Calculated properties

Calculations on monoclinic Ga₂AlIr₃Sr₃Ba₃ (space group Cm, #8) with GGA-PBEsol yield a mean interatomic distance between gallium and its 3 nearest neighbouring atoms of 2.511 angstrom and a mean interatomic distance between aluminum and its 3 nearest neighbouring atoms of 2.477 angstrom.
With r2SCAN meta-GGA, we obtain for monoclinic Ga₄In₃TlC₆ (space group Pm, #6) a mean interatomic distance between gallium and its 3 nearest neighbouring atoms of 2.066 angstrom and a mean interatomic distance between thallium and its 3 nearest neighbouring atoms of 2.253 angstrom.
With r2SCAN meta-GGA, we obtain for Tl4In3GaC6 (space group Pm) a mean interatomic distance between gallium and its 3 nearest neighbouring atoms of 2.143 angstrom and a mean interatomic distance between thallium and its 3 nearest neighbouring atoms of 2.318 angstrom.